Simulation summary

Formula & Case & Method & Remark & Result \\
\hline
amorphous oxide of In and Zn in the atomic ratio 1:1 & In atom (bonded to 6 O; 3.47 Å from the defect) at an O vacancy holding one H (charge +1; as H on metal; the missing O was bonded to 1 In and 3 Zn; nearest metals Zn at 1.9 Å, Zn at 2.0 Å, Zn at 2.2 Å, In at 2.4 Å and Zn at 3.0 Å) & LAK on r2SCAN geometries & such values missed their lab check, which had only other elements; a learned potential made the glass & quadrupole coupling C_Q of ¹¹⁵In 218 MHz \\
amorphous In-Ga-Zn-O (In:Ga:Zn = 4:2:3) & In atom (bonded to 4 O; to 5 O without the defect; 2.70 Å from the defect) at an O vacancy (charge 0; the missing O was bonded to 3 In and 1 Zn; nearest metals In at 1.7 Å, In at 2.1 Å, Zn at 2.4 Å, In at 2.7 Å and Zn at 3.1 Å) & r²SCAN & such values missed their lab check, which had only other elements; a learned potential made the glass; it may ionize in a larger cell; the sign means little, as η is near 1 & quadrupole coupling C_Q of ¹¹⁵In -80 MHz; field-gradient asymmetry η 0.91 \\
amorphous oxide of In and Ga in the atomic ratio 1:5 & In atom (bonded to 6 O at 2.04 to 2.32 Å), defect-free, melt-quenched sample 2 & r2SCAN with semicore states & such values missed their lab check, which had only other elements; a learned potential made the glass & quadrupole coupling C_Q of ¹¹⁵In 213 MHz \\
amorphous In-Ga-Zn-O (In:Ga:Zn = 2:3:1) & In atom (bonded to 6 O at 2.10 to 2.49 Å), defect-free, melt-quenched sample 1 & LAK on r2SCAN geometries & such values missed their lab check, which had only other elements; a learned potential made the glass & quadrupole coupling C_Q of ¹¹⁵In -181 MHz \\
InGaZnO$_{4}$ quenched into the amorphous state at 270 K ps⁻¹ & In atom (neighbours O at 2.07, 2.12, 2.16 and 2.28 Å; H at 1.92 Å; nearest metal Ga at 3.11 Å; 1.92 Å from the defect) at an O vacancy holding one H (charge +1; as H on metal; the missing O was bonded to 2 In and 2 Zn; nearest metals In at 1.9 Å, In at 2.4 Å, Zn at 2.8 Å, Zn at 2.8 Å and Zn at 3.0 Å) & r²SCAN & such values missed their lab check, which had only other elements; a learned potential made the glass & quadrupole coupling C_Q of ¹¹⁵In 244 MHz; field-gradient asymmetry η 0.38 \\
amorphous In-Ga-Zn oxide (In:Ga:Zn = 3:1:2) & In atom (bonded to 6 O at 2.14 to 2.29 Å), defect-free, quenched sample 4 & r2SCAN with semicore states & such values missed their lab check, which had only other elements; a learned potential made the glass & quadrupole coupling C_Q of ¹¹⁵In 187 MHz \\
amorphous oxide of In and Zn in the atomic ratio 5:1 & In atom (bonded to 4 O; 3.71 Å from the defect) at an O vacancy holding one H (charge +1; as H on metal; the missing O was bonded to 3 In; nearest metals In at 2.1 Å, In at 2.3 Å, In at 2.5 Å, In at 3.1 Å and In at 3.2 Å) & r²SCAN & such values missed their lab check, which had only other elements; a learned potential made the glass & quadrupole coupling C_Q of ¹¹⁵In -144 MHz; field-gradient asymmetry η 0.88 \\
amorphous In-Ga-Zn-O (In:Ga:Zn = 2:2:1) & In atom (bonded to 6 O; 4.00 Å from the defect) at interstitial H (charge -1; as a hydroxyl; nearest metals Zn at 2.4 Å, Zn at 2.5 Å, In at 2.8 Å, In at 2.9 Å and In at 2.9 Å) & LAK on r2SCAN geometries & such values missed their lab check, which had only other elements; a learned potential made the glass; metals trap two of the electrons, and in HSE06 such forms are almost never as stable as charge +1; includes a lasting rearrangement of the glass & quadrupole coupling C_Q of ¹¹⁵In -239 MHz \\
amorphous-phase In$_{2}$O$_{3}$ & In atom (bonded to 6 O; 2.54 Å from the defect) at interstitial H (charge -1; as H on metal; nearest metals In at 1.8 Å, In at 2.3 Å, In at 2.5 Å, In at 2.5 Å and In at 3.2 Å) & LAK on r2SCAN geometries & such values missed their lab check, which had only other elements; a learned potential made the glass; usually not the lowest form at this charge & quadrupole coupling C_Q of ¹¹⁵In 199 MHz \\
amorphous In-Ga-Zn oxide (In:Ga:Zn = 5:1:6) & In atom (bonded to 6 O at 2.10 to 2.29 Å), defect-free, quenched sample 4 & HSE06 on r2SCAN geometries & such values missed their lab check, which had only other elements; a learned potential made the glass & quadrupole coupling C_Q of ¹¹⁵In 144 MHz \\
amorphous In-Ga-Zn-O (In:Ga:Zn = 4:1:1) & In atom (neighbours O at 2.06, 2.14, 2.14, 2.25 and 2.27 Å; H at 1.95 Å; nearest metal In at 3.20 Å; 1.95 Å from the defect) at an O vacancy holding two H (charge 0; as two H on metals; the missing O was bonded to 3 In and 1 Zn; nearest metals In at 2.1 Å, In at 2.1 Å, In at 2.1 Å, In at 3.3 Å and In at 3.8 Å) & LAK on r2SCAN geometries & such values missed their lab check, which had only other elements; a learned potential made the glass; includes a lasting rearrangement of the glass & quadrupole coupling C_Q of ¹¹⁵In 75 MHz; field-gradient asymmetry η 0.73 \\
amorphous In-Ga-Zn-O (In:Ga:Zn = 3:1:1) & In atom (bonded to 5 O at 2.05 to 2.47 Å), defect-free, melt-quenched sample 1 & HSE06 on r2SCAN geometries & such values missed their lab check, which had only other elements; a learned potential made the glass; the sign means little, as η is near 1 & quadrupole coupling C_Q of ¹¹⁵In 215 MHz \\
amorphous In-Ga-Zn-O (In:Ga:Zn = 10:1:1) & In atom (bonded to 5 O; 3.70 Å from the defect) at interstitial H (charge -1; as a hydroxyl; nearest metals In at 2.4 Å, In at 2.5 Å, In at 2.6 Å, In at 2.9 Å and In at 3.1 Å) & HSE06 on r2SCAN geometries & such values missed their lab check, which had only other elements; a learned potential made the glass; it may ionize in a larger cell; metals trap two of the electrons, and in HSE06 such forms are almost never as stable as charge +1 & quadrupole coupling C_Q of ¹¹⁵In 136 MHz \\
amorphous oxide of In and Ga in the atomic ratio 3:1 & In atom (bonded to 6 O at 2.07 to 2.60 Å), defect-free, melt-quenched sample 3 & r²SCAN & such values missed their lab check, which had only other elements; a learned potential made the glass & quadrupole coupling C_Q of ¹¹⁵In 233 MHz; field-gradient asymmetry η 0.41 \\
amorphous In-Ga-Zn-O (In:Ga:Zn = 2:1:2) & In atom (bonded to 5 O; 3.67 Å from the defect) at an O vacancy (charge +2; the missing O was bonded to 1 Ga and 3 Zn; nearest metals Ga at 1.8 Å, Zn at 2.0 Å, Zn at 2.2 Å, Zn at 2.7 Å and In at 3.6 Å) & r²SCAN & such values missed their lab check, which had only other elements; a learned potential made the glass & quadrupole coupling C_Q of ¹¹⁵In 215 MHz; field-gradient asymmetry η 0.84 \\
amorphous In-Ga oxide (In:Ga = 1:1) & In atom (neighbours O at 2.14, 2.16, 2.22, 2.22 and 2.32 Å; H at 1.87 Å; nearest metal In at 3.17 Å; 1.87 Å from the defect) at interstitial H (charge -1; as H on metal; nearest metals In at 1.9 Å, In at 2.3 Å, In at 2.7 Å, In at 3.2 Å and Ga at 3.4 Å) & LAK on r2SCAN geometries & such values missed their lab check, which had only other elements; a learned potential made the glass; usually not the lowest form at this charge & quadrupole coupling C_Q of ¹¹⁵In -180 MHz; field-gradient asymmetry η 0.12 \\
amorphous In-Ga-Zn oxide (In:Ga:Zn = 1:2:1) & In atom (bonded to 6 O; 3.99 Å from the defect) at interstitial H (charge -1; as H on metal; nearest metals Zn at 1.7 Å, In at 2.0 Å, In at 2.6 Å, Zn at 3.0 Å and Ga at 3.1 Å) & HSE06 on r2SCAN geometries & such values missed their lab check, which had only other elements; a learned potential made the glass; usually not the lowest form at this charge & quadrupole coupling C_Q of ¹¹⁵In -239 MHz \\